Simulation summary

tetragonal RbAu<sub>4</sub>In<sub>2</sub> (space group I4/mcm), r²SCAN geometry / PBEsol + Boltzmann transport with a constant relaxation time (remark: the same calculation in r2SCAN missed its lab check on Hall coefficients for a constant mean free path; the mean Hall coefficient's sign depends on the scattering that is assumed; so anisotropic that a polycrystal's value can lie far from the mean) / ordinary weak-field Hall coefficient at 295 K (negative if electron-like) (field along a) -2.70 ×10⁻¹⁰ m³/C / ordinary weak-field Hall coefficient at 295 K (negative if electron-like) (field along c) 7.94 ×10⁻¹⁰ m³/C / ordinary weak-field Hall coefficient at 295 K (negative if electron-like) (averaged over directions) 0.846 ×10⁻¹⁰ m³/C
rhodplumsite (Rh<sub>3</sub>Pb<sub>2</sub>S<sub>2</sub>), r²SCAN geometry / r2SCAN + spin-orbit coupling + Boltzmann transport with a constant relaxation time (remark: the same calculation in r2SCAN missed its lab check on Hall coefficients for a constant mean free path) / ordinary weak-field Hall coefficient at 295 K (negative if electron-like) (field along a) -4.80 ×10⁻¹⁰ m³/C / ordinary weak-field Hall coefficient at 295 K (negative if electron-like) (field along c) 0.228 ×10⁻¹⁰ m³/C / ordinary weak-field Hall coefficient at 295 K (negative if electron-like) (averaged over directions) -3.12 ×10⁻¹⁰ m³/C